{"compound": "LaAgSi2", "space_group": "No. 63", "method": "DFT (r2SCAN)", "volume [Å³ per atom]": 20}
{"compound": "LaPdGe(10-12) surface", "space_group": "No. 194", "method": "DFT (r2SCAN)", "surface energy per unit area [J/m2]": 1.0}
{"compound": "Ba7Sr8CrO16", "space_group": "No. 12", "method": "r²SCAN0", "density ρ [g/cm^3]": 5.57, "E_hull (compound itself excluded from the hull) [meV/atom]": 80}
{"compound": "Li4Bi2O5", "space_group": "No. 2", "method": "DFT (r2SCAN)", "shear modulus G [GPa]": 34, "E-modulus [GPa]": 85}
{"compound": "WN2 (tungsten dinitride)", "space_group": "No. 181", "method": "G0W0 with spin-orbit coupling", "computed band gap Eg [eV]": 1.6}
{"compound": "InCl3 (indium trichloride)", "space_group": "No. 63", "system": "(021) slab", "method": "DFT (r2SCAN)", "remark": "perhaps lowered by a distortion", "surface energy per unit area [J/m2]": 0.2}
{"compound": "La4Ge3", "space_group": "No. 220", "method": "DFT (r2SCAN)", "total magnetic moment per atom [μB per atom]": 0.0}
{"compound": "Tc3CoRu9", "space_group": "No. 6", "method": "DFT (r2SCAN)", "incompressibility [GPa]": 288}
{"compound": "Ti3N2", "space_group": "No. 167", "method": "DFT-PBEsol", "density ρ [g/cm^3]": 5.23, "E_hull (compound itself excluded from the hull) [meV/atom]": 44, "total density of states (TDOS) at EF [per eV per atom]": 0.39}
{"compound": "Ce2Ni21B6", "space_group": "No. 225", "method": "DFT (r2SCAN)", "ΔHf [eV atom⁻¹]": -0.3}
{"compound": "Mg2Ir5B2As", "space_group": "No. 127", "method": "DFT (r2SCAN)", "elongation of the equilibrium crystal shape": 1.46, "ECS flatness": 1, "Wulff area ratio A_{hkl}/A_total for the dominant form [%]": 62, "average surface energy of the equilibrium crystal shape [J/m2]": 1.346, "ΔEf (5 nm particle) [eV atom⁻¹]": -0.313, "Wadell sphericity of the Wulff polyhedron": 0.88}
{"compound": "theta-copper dialuminide", "space_group": "No. 140", "system": "Cl at an interstitial site (Cl(i))", "method": "DFT (r2SCAN)", "binding energy Eb of one inserted Cl atom [eV]": -0.95, "effective volume of one added chlorine atom [Å3]": 28.1, "change in the cell's net magnetic moment due to a single chlorine interstitial [μ_B]": 0.00}
{"compound": "Hf4NbN5", "space_group": "No. 87", "system": "compare: mixture", "method": "PBEsol against the same mixture relaxed again", "E(compound) − E(competing-phase mixture) in PBEsol [meV/atom]": 30}
{"compound": "BaPdGe2", "space_group": "No. 63", "method": "DFT (r2SCAN)", "density ρ [g/cm^3]": 6.85, "E_hull (compound itself excluded from the hull) [meV/atom]": 39, "cohesion energy [eV atom⁻¹]": 4.12, "total density of states (TDOS) at EF [per eV per atom]": 0.57}
{"compound": "Th2Zr3Si4", "space_group": "P41212", "system": "(110) surface", "method": "RPBE", "remark": "on (110), with the saddle 1.21 eV below the gas", "RPBE energy barrier for dissociative chemisorption of N2(g) [eV]": 0.00}
{"compound": "DyPd7Au4", "space_group": "No. 123", "method": "DFT (r2SCAN)", "shear modulus G [GPa]": 36, "E-modulus [GPa]": 101}
{"compound": "Li2AuSb(331) surface", "space_group": "No. 216", "method": "r²SCAN+rVV10", "surface energy per unit area [J/m2]": 0.6}
{"compound": "Dy2HfO5", "space_group": "No. 2", "method": "hybrid DFT (HSE06)", "remark": "4f levels left out", "computed band gap Eg [eV]": 5.6}
{"compound": "Sr2LaSbO6", "space_group": "P21/c", "system": "(010) surface", "method": "DFT (r2SCAN)", "surface energy per unit area [J/m2]": 1.1}
{"compound": "zircon-type thorium orthogermanate", "system": "against: GaAs", "method": "G₀W₀@r²SCAN", "computed Eg^G₀W₀ [eV]": 6.73}
{"compound": "PtC8S4F12(011) surface", "space_group": "No. 14", "method": "r²SCAN+D4", "surface energy per unit area [J/m2]": 0.1}
{"compound": "Ag2CdSiTe4", "space_group": "No. 82", "method": "DD-RSH-CAM with spin-orbit coupling", "computed band gap Eg [eV]": 1.4}
{"compound": "Bi2SiSe4", "space_group": "No. 166", "method": "hybrid DFT (HSE06)", "computed smallest valence-to-conduction band separation at the same k-point [eV]": 0.64, "computed Eg (with SOC) [eV]": 0.11}
{"compound": "Tl3BO3 (thallium(I) orthoborate)", "space_group": "No. 176", "method": "DD-r²SCANH with spin-orbit coupling", "computed band gap Eg [eV]": 2.5}